DFT results

surface reaction CCHCHCHC_ads → CHCHCHC_ads + C$_{ads}$ over Rh(111) | harmonic transition-state theory on optB88-vdW//rev-vdW-DF2 (remark: the same calculation in rev-vdW-DF2 missed its lab check on barriers) | log10(k$_{1}$/s⁻¹), forward step, T = 200 °C -4.8 | log10(k$_{1}$/s⁻¹), forward step, T = 300 °C -1.8 | log10(k$_{1}$/s⁻¹), forward step, T = 400 °C 0.4 | log10 of the reverse rate coefficient in s⁻¹ per surface site at 300 °C, for unit coverages of the reacting species 4.1
CH$_{2}$OH(a) → HCHO(a) + H(a) on the Al-terminated (100) face of RuAl | harmonic transition-state theory on r2SCAN+rVV10//rev-vdW-DF2 (remark: the same calculation in rev-vdW-DF2 missed its lab check on barriers) | log10(k$_{1}$/s⁻¹), forward step, T = 200 °C 7.7 | log10(k$_{1}$/s⁻¹), forward step, T = 300 °C 8.5 | log10(k$_{1}$/s⁻¹), forward step, T = 400 °C 9.1 | log10 of the reverse rate coefficient in s⁻¹ per surface site at 300 °C, for unit coverages of the reacting species 7.2
surface reaction Ir(CF$_{3}$C(O)CC(CF$_{3}$)O)(CO)$_{2}$* = Ir(CO)$_{2}$* + CF$_{3}$C(O)CC(CF$_{3}$)O* at Ir(111) | harmonic transition-state theory on r2SCAN+rVV10//rev-vdW-DF2 (remark: the same calculation in rev-vdW-DF2 missed its lab check on barriers; the barrier may be far too high, as the path may not begin at the reactant's lowest pose) | log10(k$_{1}$/s⁻¹), forward step, T = 200 °C 7.7 | log10(k$_{1}$/s⁻¹), forward step, T = 300 °C 8.7 | log10(k$_{1}$/s⁻¹), forward step, T = 400 °C 9.4 | log10 of the reverse rate coefficient in s⁻¹ per surface site at 300 °C, for unit coverages of the reacting species 9.2
dissociation of adsorbed Ru(CO) into Ru* and CO* on Ru(10$\bar{1}$5) | harmonic transition-state theory on r2SCAN+rVV10//rev-vdW-DF2 (remark: the same calculation in rev-vdW-DF2 missed its lab check on barriers; an earlier saddle may be higher) | log10(k$_{1}$/s⁻¹), forward step, T = 200 °C 10.5 | log10(k$_{1}$/s⁻¹), forward step, T = 300 °C 10.8 | log10(k$_{1}$/s⁻¹), forward step, T = 400 °C 11.1 | log10 of the reverse rate coefficient in s⁻¹ per surface site at 300 °C, for unit coverages of the reacting species 10.6
H$_{2}$* dissociation to 2 H* on Si-terminated tetragonal MoSi$_{2}$(112) in the presence of preadsorbed hydrogen (9.7 atoms/nm²), lateral cell area: 1.24 nm² | harmonic transition-state theory on rev-vdW-DF2 (remark: this method missed its lab check on clean surfaces' barriers; the barrier may be too high, as the path starts above the reactants' lowest state; the surface itself rearranges; the layer rearranges into a higher form than its reference, and a lower one may exist; DFT didn't follow the whole path) | log10(k$_{1}$/s⁻¹), forward step, T = 200 °C -4.0 | log10(k$_{1}$/s⁻¹), forward step, T = 300 °C -1.5 | log10(k$_{1}$/s⁻¹), forward step, T = 400 °C 0.2 | log10(s$_{r}$) at 300 °C, with s$_{r}$ the reactive sticking coefficient without blocking by the layer -12.9
surface dissociation step C$_{2}$H$_{6}$* + * → C$_{2}$H$_{5}$* + H* on Hf/N-terminated HfN(100) | harmonic transition-state theory on RPBE//rev-vdW-DF2 (remark: the program warned about an electronic state; the reactant is unbound in this method, so this means little) | log10(k$_{1}$/s⁻¹), forward step, T = 200 °C -2.6 | log10(k$_{1}$/s⁻¹), forward step, T = 300 °C -0.1 | log10(k$_{1}$/s⁻¹), forward step, T = 400 °C 1.6
N₂H₄* + Br* → NH₂NH* + HBr* on the N-terminated ε-TaN(10-11) surface | harmonic transition-state theory on rev-vdW-DF2 (remark: this method missed its lab check on barriers) | log10 k$_{fwd}$ (s⁻¹ per site, unit coverages) at 200 °C -5.2 | log10 k$_{fwd}$ (s⁻¹ per site, unit coverages) at 300 °C -1.9 | log10 k$_{fwd}$ (s⁻¹ per site, unit coverages) at 400 °C 0.4 | log10 of the reverse rate coefficient in s⁻¹ per surface site at 300 °C, for unit coverages of the reacting species 7.4
cyclo[CH(SiI$_{2}$)CHCHCHCH]* decomposition to adsorbed cyclopentadienyl and SiI$_{2}$* over Ni-terminated δ-Ni$_{2}$Si(100) (indexed with b < a < c) | harmonic transition-state theory on r2SCAN+rVV10//rev-vdW-DF2 (remark: the same calculation in rev-vdW-DF2 missed its lab check on barriers) | log10(k$_{1}$/s⁻¹), forward step, T = 200 °C -3.5 | log10(k$_{1}$/s⁻¹), forward step, T = 300 °C -0.4 | log10(k$_{1}$/s⁻¹), forward step, T = 400 °C 1.8
elementary step MoO$_{2}$Br$_{2}$* → MoO$_{2}$Br* + Br* on NH-covered Mo(110) with 10.7 preadsorbed NH per nm², lateral cell area: 1.12 nm² | harmonic transition-state theory on r2SCAN+rVV10//rev-vdW-DF2 (remark: the same calculation in rev-vdW-DF2 missed its lab check on clean surfaces' barriers; the layer rearranges into a higher form than its reference, and a lower one may exist; the barrier may be far too high, as the path may not begin at the reactant's lowest pose; the saddle has no imaginary mode on a rigid slab; may be too fast, as any rise to the separated fragments isn't counted) | log10(k$_{1}$/s⁻¹), forward step, T = 200 °C 2.8 | log10(k$_{1}$/s⁻¹), forward step, T = 300 °C 4.4 | log10(k$_{1}$/s⁻¹), forward step, T = 400 °C 5.5
decomposition SiI$_{2}$CH$_{2}$CHCH$_{2}$* → SiICH$_{2}$CHCH$_{2}$* + I* over MnP-structured RhSi (011), Si termination, axes b < a < c | harmonic transition-state theory on RPBE//rev-vdW-DF2 (remark: no saddle, as the path falls straight to the products) | log10(k$_{1}$/s⁻¹), forward step, T = 200 °C 10.1 | log10(k$_{1}$/s⁻¹), forward step, T = 300 °C 10.6 | log10(k$_{1}$/s⁻¹), forward step, T = 400 °C 10.9 | log10 of the reverse rate coefficient in s⁻¹ per surface site at 300 °C, for unit coverages of the reacting species 8.1
the reaction CH3N(C)CH2CN(CH)CH3* → CH3N(C)CH2CNCH3* + CH* on Ni(111) | harmonic transition-state theory on r2SCAN+rVV10//rev-vdW-DF2 (remark: the same calculation in rev-vdW-DF2 missed its lab check on barriers) | log10(k$_{1}$/s⁻¹), forward step, T = 200 °C 7.1 | log10(k$_{1}$/s⁻¹), forward step, T = 300 °C 8.1 | log10(k$_{1}$/s⁻¹), forward step, T = 400 °C 8.7 | log10 of the reverse rate coefficient in s⁻¹ per surface site at 300 °C, for unit coverages of the reacting species 0.4
surface dissociation step CHNH$_{2}$* + * → CHNH* + H* on Al/Sc-terminated Al$_{3}$Sc(111) | harmonic transition-state theory on optB88-vdW//rev-vdW-DF2 (remark: the same calculation in rev-vdW-DF2 missed its lab check on barriers) | log10(k$_{1}$/s⁻¹), forward step, T = 200 °C 2.5 | log10(k$_{1}$/s⁻¹), forward step, T = 300 °C 4.4 | log10(k$_{1}$/s⁻¹), forward step, T = 400 °C 5.7 | log10 of the reverse rate coefficient in s⁻¹ per surface site at 300 °C, for unit coverages of the reacting species 0.8